Computed values

- near-interface Si dangling bond backed by three Si, HfO2 on Si(001), 0.7 Å into the Si from interface 2, the lower (001) face of Si against HfO2, total charge -1, reaction: Si-H + H in a bond of the channel → bare Si + H2: r²SCAN (remark: one path at one site in one model; only one step of a longer route, starting from an intermediate; the products have a lower arrangement; only H's modes are counted; the same calculation in HSE06 missed its lab check) zero-point correction to the forward barrier (with hydrogen) -0.064 eV, zero-point correction to the forward barrier (with deuterium) -0.045 eV, zero-point correction to the reverse barrier (with hydrogen) -0.027 eV, zero-point correction to the reverse barrier (with deuterium) -0.019 eV, zero-point correction to the reaction energy (with hydrogen) -0.037 eV, zero-point correction to the reaction energy (with deuterium) -0.026 eV
- V_O near the interfaces of SiO2 on the two polar faces of 4H-SiC, 5.6 Å into the amorphous SiO2 from interface 2, the C face, (000-1), of 4H-SiC against SiO2, total charge 0, reaction: Si-Si + H2 → Si-H + H-Si: r²SCAN (remark: one path at one site in one model; only H's modes are counted; not checked against measurements) zero-point correction to the forward barrier (with hydrogen) 0.070 eV, zero-point correction to the forward barrier (with deuterium) 0.050 eV, zero-point correction to the reverse barrier (with hydrogen) -0.089 eV, zero-point correction to the reverse barrier (with deuterium) -0.063 eV, zero-point correction to the reaction energy (with hydrogen) 0.160 eV, zero-point correction to the reaction energy (with deuterium) 0.113 eV
- V_O defect in the interface region of a-HfO2 on a-SiO2, 5.6 Å into the amorphous HfO2 from interface 2, total charge +1, reaction: H in the O vacancy → the vacancy + H on a nearby anion: r²SCAN (remark: one path at one site in one model; the products have a lower arrangement; only H's modes are counted; not checked against measurements) zero-point correction to the forward barrier (with hydrogen) -0.020 eV, zero-point correction to the forward barrier (with deuterium) -0.014 eV, zero-point correction to the reverse barrier (with hydrogen) -0.115 eV, zero-point correction to the reverse barrier (with deuterium) -0.081 eV, zero-point correction to the reaction energy (with hydrogen) 0.095 eV, zero-point correction to the reaction energy (with deuterium) 0.067 eV
- near-interface Ge dangling bond backed by three Ge, SiO2 on Ge(001), 0.7 Å into the Ge from interface 1, total charge 0, reaction: Ge• + NH3 → Ge-NH2 + H: r²SCAN (remark: one path at one site in one model; the released atom ends up bonded, not free; the bonds that change differ from those named; the end differs between HSE06 and r2SCAN; only H's modes are counted, with one too many at the saddle; not checked against measurements) zero-point correction to the forward barrier (with hydrogen) -0.251 eV, zero-point correction to the forward barrier (with deuterium) -0.177 eV, zero-point correction to the reverse barrier (with hydrogen) -0.115 eV, zero-point correction to the reverse barrier (with deuterium) -0.082 eV, zero-point correction to the reaction energy (with hydrogen) -0.135 eV, zero-point correction to the reaction energy (with deuterium) -0.096 eV